Computed values

| crystal | symmetry | system | method | remark | binding energy to the step (from its best terrace site to its best step site, positive if it gathers at steps) [eV] | change in the step energy per length (on moving the S from the terrace to the step) [meV/Å] | log10 of the ratio of its best step site's occupancy to its best terrace site's (dilute Boltzmann estimate at 25 °C) | log10 of the ratio of its best step site's occupancy to its best terrace site's (dilute Boltzmann estimate at 200 °C) | log10 of the ratio of its best step site's occupancy to its best terrace site's (dilute Boltzmann estimate at 400 °C) |
|---|---|---|---|---|---|---|---|---|---|
| Cu | Fm3̄m, #225 | S atom adsorption on the (111) surface, unreconstructed vicinal (557), step type: A (close-packed, square microfacet), terrace width: 12.4 Å, coverage: 1 S/7.6 Å of step | GGA-PBEsol | not checked against measurements | 0.50 | -66 | 8.4 | 5.3 | 3.7 |